formula	space group	method	remark	theoretical E_gap [eV]
VMnFeGe	F-43m	HSE06	-	0.81
Cs5IBr4	Immm	r2SCAN+rVV10	-	4.41
K(HF)(H₂PO₄)	#14	HSE06	-	7.71
Pt₆InAs	#123	HSE06	-	0.00
AgTaO2F2	P21/m	HSE06	-	4.34
As₂O₂Cl₆	#14	HSE06	-	4.08
K₃BiNi₂O₆	#12	HSE06	-	2.82
Nd3CuGeS7	P63	HSE06	4f levels left out	2.59
Y₂GeS₅	#14	HSE06	-	2.87
CoScTe	#216	r2SCAN	-	1.05
YAuZn2	Cmcm	r2SCAN	-	0.00
RbLuO2	P63/mmc	HSE06	-	5.17
LaMnN₂	#59	HSE06	-	1.15
Cr₃Sn₂Se₈	#12	HSE06	-	0.00
SmLuS3	Cmcm	HSE06	4f levels left out	1.51
Ca₃AgP	#62	HSE06	-	0.00
Sr2CaF7	C2/m	HSE06	-	1.56
Na₄PaU₃S₈	#166	HSE06	-	0.00
Ca₅(PO₄)₃	#176	HSE06	-	0.00
FeNiPt2	I4/mmm	HSE06	-	0.00
KCeZnTe₃	#63	HSE06	-	2.25
AgAu₄Ga	#74	r2SCAN	-	0.00
Ca8N	Fm-3m	r2SCAN	-	0.00
Sr₂AlRuO₆	#225	GW (G0W0 from r2SCAN)	-	1.61